Computed values

wurtzite GaN (space group P63mc), Cd on Ga's site next to a vacancy of N, charge +1, spin 1/2, about Cs symmetry, nucleus: Ga with 3 N at 1.89 to 1.90 Å, 3.18 Å from the atom with the most spin, mean of 2 alike
functional: DFT-HSE06
remark: this charge is never the stable one
⁶⁹Ga quadrupole coupling constant: 81.3 MHz
ηQ: 0.03
net unpaired spin inside the atomic Voronoi polyhedron: 0.149 electrons
s-projected spin magnetization within the atom's PAW sphere: 0.004 electrons
local p-channel spin population (PAW-sphere projection): 0.040 electrons
d-projected spin magnetization within the atom's PAW sphere: 0.008 electrons